Simulation summary

O vacancy close to the interface of polar 4H-SiC surfaces with nitrided SiO2, depth 5.4 Å in a-SiO2 from interface 2, C-face 4H-SiC(000-1)/nitrided SiO2, site bound to 2 Si | r²SCAN (remark: one site in one model; a lower state of another sort isn't counted; not converged with the cell's size; the same calculation in HSE06 missed its lab check) | position of the +2/0 charge transition level relative to the valence-band maximum of 4H-SiC: 0.27 eV